{"formula": "gamma-tin difluoride", "sg": "P41212, #92", "xc": "GGA-PBE", "remark": "doubtful: it includes the strain energy of another functional's geometry", "E − E(P212121) [meV per atom]": -2.27}